{"formula": "wurtzite CdSe", "sg": "P63mc", "case": "interstitial Pt", "xc": "HSE06", "closest platinum–selenium distance, charge state +2 [angstrom]": 2.49, "closest platinum–selenium distance, charge state +1 [angstrom]": 2.36, "closest platinum–selenium distance, charge state 0 [angstrom]": 2.40}
{"formula": "Zn7MgSe8", "sg": "F-43m", "case": "substitutional platinum impurity at the zinc site (PtZn), ordered compound, not a random alloy, Wyckoff site 4b, 4 × Se at d_avg = 2.47 Å", "xc": "DD-RSH-CAM", "closest platinum–selenium distance, charge state +1 [angstrom]": 2.47, "magnitude of the Pt displacement from its lattice site for defect charge +1 [angstrom]": 0.03, "closest platinum–selenium distance, charge state 0 [angstrom]": 2.50, "magnitude of the Pt displacement from its lattice site for defect charge 0 [angstrom]": 0.18, "closest platinum–selenium distance, charge state -1 [angstrom]": 2.49, "magnitude of the Pt displacement from its lattice site for defect charge -1 [angstrom]": 0.13}
{"formula": "cristobalite-like germanium(IV) selenide", "sg": "I-42d", "case": "substitutional platinum impurity at the germanium site (PtGe)", "xc": "r2SCAN+rVV10", "remark": "this charge state isn't settled", "closest platinum–selenium distance, charge state 0 [angstrom]": 2.39, "magnitude of the Pt displacement from its lattice site for defect charge 0 [angstrom]": 0.34}